Calculated properties

TiAgS2 in R3m, fixed AgZrS2 cell by revPBE => magnetic moment per atom 0.24 μB/atom
V2LaSr3O9 in P63/mmc by DFT (r2SCAN) => magnetic moment per atom 0.07 μB/atom
CoNi in Pm-3m by AM05 => magnetic moment per atom 1.14 μB/atom [experiment: CoNi (Fm-3m): saturation moment per atom 1.2 μB (extrapolated to 0 K and infinite field, magnetic induction)]
NiCs3Cl5 in I4/mcm by DFT (PBEsol) => magnetic moment per atom 0.22 μB/atom
iron monoboride (FeB) in Pnma, -1% [001] uniaxial strain by DFT (PBEsol) => magnetic moment per atom 0.55 μB/atom [experiment: unstrained FeB (Pnma): saturation moment per atom 0.56 μB (extrapolated to 0 K)]
CaMnF4 in I4/mcm, +2.4% biaxial strain in the (001) plane by PBEsol+U => magnetic moment per atom 0.83 μB/atom
iron digermanide (FeGe2) in Fmmm by RPBE => magnetic moment per atom 0.00 μB/atom
MnSbSe2I in C2/m, spins ferromagnetic by WC => magnetic moment per atom 1.00 μB/atom
TiNiNa2O4 in P2/m, biaxially strained by +0.75% in the (100) plane by RPBE+U => magnetic moment per atom 0.25 μB/atom
RbYCr2O6 in P4/mmm, -2.4% uniaxial strain along [100] by HSEsol => magnetic moment per atom 0.40 μB/atom
CsCl-type PdMn by optB88-vdW (remark: not the ground state) => magnetic moment per atom 2.20 μB/atom
VSrEuO4 in I4mm, uniaxial strain ∥ [100]: +2%, transverse dimensions constant by DFT (PBEsol) => magnetic moment per atom 1.11 μB/atom